Computed values

Crystal & Case & Method & Remark & Hall carrier concentration n$_{H}$ at 295 K (from the magnitude of the mean R$_{H}$) [×10²² cm⁻³] & μ$_{Hall}$/ℓ (T = 295 K, MFP ℓ in nm) [cm²/Vs] \\
\hline
fcc Cu & after r2SCAN structural relaxation & PBEsol + Boltzmann transport with a constant mean free path & the same calculation in r2SCAN missed its lab check & 17.4 & 0.546 \\